clean rutile TiO2 (110) surface, ordered monolayer of the phosphonic acid C7H9O3P (R-PO(OH)2 → RPO3H* + H*, R = benzyl, H* on a surface anion); rev-vdW-DF2 (remark: not checked against measurements; sensitive to the slab's thickness; a small difference, which magnifies errors; at one density or more, not every molecule is bonded to the surface; at one density or more, protons moved, so the layer isn't quite the equation's product); reaction energy per added molecule (on going from 3.49 to 5.23 per nm², negative if favourable) -0.8 eV